| Compound | Case | Theory | Remark | Arrhenius activation energy of the reaction from the adsorbed state (250 °C) [eV] | Log10 of the prefactor of the reaction from the adsorbed state in s⁻¹ (250 °C) | Log10 of the rate constant of the reaction from the adsorbed state in s⁻¹ (250 °C) | Log10 of the reverse rate constant in s⁻¹ (250 °C) | Log10 of the reaction probability per collision (250 °C) |
|---|---|---|---|---|---|---|---|---|
| F-terminated amorphous Al2O3 (7.2 F nm⁻²) | reaction F* + SiMe3(NMe2) → NMe2* + SiMe3F (SiMe3(NMe2) = (dimethylamino)trimethylsilane), lateral cell area 1.11 nm², under 10 Pa of gas | transition-state theory on r2SCAN+rVV10 | this method missed its lab check on sticking probabilities; one patch of a glass that a learned potential made; other bonds change too; the slab has a lower form | 1.86 | 13.3 | -4.6 | 7.4 | -7.7 |